Calculated properties

When O on N's site next to interstitial O in beta-Si3N4 (P63/m) (charge -1, Cs symmetry, atom: the defect's O with the longer distance to its nearest Si, with 2 Si as neighbours) is calculated with r2SCAN (remark: the structure may be metastable in r2SCAN), the bond angle Si-O-Si is 131 degrees. We ran r2SCAN on interstitial H next to interstitial O in diamond cubic Si (Fd-3m) (charge +1, Cs symmetry, atom: the defect's O, with 2 Si as neighbours) and found that its bond angle Si-O-Si is 138 degrees.